DFT results

We ran r2SCAN+D3(BJ) on Ga$_2$CdZnCu$_2$S$_6$ in P1 ((001)-plane biaxial strain: -1.2%) and found that its electron effective mass is 0.17 electron masses.
When Ga$_2$In$_2$STe$_3$ in P3m1 is calculated with HLE17, the electron effective mass is 0.16 electron masses.
When C$_6$H$_9$N$_3$O$_2$ in P2$_1$ is calculated with HSE12s, the electron effective mass is 3.17 electron masses.
We ran HSE06 on Ag$_2$Rb$_5$KBr$_4$ in C2/m and found that its electron effective mass is 0.62 electron masses.
We ran LDA on C2H6N4Se2 in P21/c (+1.5% biaxial strain in the (001) plane, other dimensions held) and found that its electron effective mass is 3.42 electron masses.
When demicheleite-(Cl) (bismuth thiochloride) is calculated with rev-vdW-DF2, the electron effective mass is 0.76 electron masses.
We ran rVV10 on C$_{30}$H$_{20}$ in P$\bar{1}$ (under an applied pressure of 1 GPa) (remark: doubtful) and found that its electron effective mass is 2.75 electron masses.
We ran OFR2 on Au$_2$Cs$_2$SeS$_5$ in C2 and found that its electron effective mass is 0.56 electron masses.
When RbSeO$_2$F in P2$_1$/m ((001)-plane biaxial strain: -0.8%) is calculated with PBEsol (remark: doubtful), the electron effective mass is 1.03 electron masses.
When Zn$_5$SnTe$_6$ in P3m1 is calculated with r2SCAN, the electron effective mass is 0.69 electron masses.
When Zr4Fe2Pt2SbAs3 in C2 (-4.5% biaxial strain in the (100) plane) is calculated with r2SCAN (remark: doubtful), the electron effective mass is 0.65 electron masses.
We ran PBEsol on PbSiCl6 in Fm-3m and found that its electron effective mass is 0.32 electron masses.
We ran LDA on C$_3$H$_3$BrN$_2$O$_3$ in P2$_1$/m ((001)-plane biaxial strain: -1%) and found that its electron effective mass is 4.56 electron masses.
We ran revTPSS on orthorhombic perovskite barium metatitanate (+1.5% shear deformation between [010] and [100]) (remark: doubtful: this method may have relaxed the cell to another structure than the given one) and found that its electron effective mass is 0.60 electron masses. In experiments on BaTiO3 (P4mm), the electron mass is 6.5 m_e (n-type).
When Ba4SbTe2I in I4/mmm is calculated with mBEEF, the electron effective mass is 0.40 electron masses.
We ran r2SCAN+D3(BJ) on C$_{10}$H$_6$Cl$_6$N$_2$O$_2$ in P$\bar{1}$ and found that its electron effective mass is 1.35 electron masses.